[r2SCAN] Rh7Au (Fm-3m), +1.2% uniaxial strain along [110]: density ρ = 13.37 g/cm³, avg. NN distance r_NN = 2.712 Å, smallest first-neighbour distance of rhodium = 2.712 Å, longest Rh–X distance (X = first-shell neighbor) = 2.749 Å, mean transverse strain ε_trans = -0.343 %
[OFR2] W7Nb (P4/mmm), at 16 GPa: mean density of states in a window of roughly ±0.2 eV centred on E_F = 0.362 states/eV per atom
[r2SCAN] y-Y2Si2O7, -1% biaxial strain in the (001) plane: theoretical smallest direct gap = 6.099 eV
[PBEsol] Co2Ru10Mo3Ta (I4/mmm), at 10 GPa: mean density of states in a window of roughly ±0.4 eV centred on E_F = 0.942 states/eV per atom
[HSE06] Au4Pt (Immm) (remark: doubtful: it includes the strain energy of another functional's geometry): ΔE_f = 0.01 eV atom⁻¹
[vdW-DF] BiMoTi2Zr4 (Amm2) (remark: doubtful: it includes the strain energy of another functional's geometry): ΔE_f = 0.00 eV atom⁻¹
[r2SCAN+D3(BJ)] Zr2Sn2S7Se (P3m1): strong-absorption onset (α = 10 μm⁻¹) = 1.939 eV, reflectivity R(λ = 589 nm) = 34.66 %, index of refraction at 589 nm = 3.646, absorption index k at 589 nm = 0.858, index of refraction at 193 nm = 2.242, absorption index k at 193 nm = 2.152
[PBEsol] rhombohedral TaBiBa2O6, +1.2% shear strain between [1-100] and [0001] (remark: doubtful): hole conductivity effective mass (directional harmonic mean) = 0.414 m₀